HSE06-D3(BJ)//r2SCAN+rVV10 predicts that the reaction La-O-H* + SiH(NMe2)3 → La-O-SiH(NMe2)2* + HNMe2 (next cycle's ligand exchange; following O-H* + LaCp3 → O-La(C5H5)2* + CpH and then O-La(C5H5)2* + H2O → O-La(C5H5)(OH)* + CpH and then O-La(C5H5)(OH)* + H2O → O-La(OH)2* + CpH; the grafted La is bonded to two O and two OH of the surface) on α-cristobalite SiO2(101) at a hydroxyl coverage of 4.9 nm⁻² (one OH per silanol Si) (1.63 nm² cell) (remark: not checked against measurements; the reference surface relaxed to a lower form; the starting fragment isn't quite the equation's) has an adsorption energy before reaction (negative if bound) of -1.44 eV and a reaction energy (from the separated reactants to the separated products) of -0.96 eV.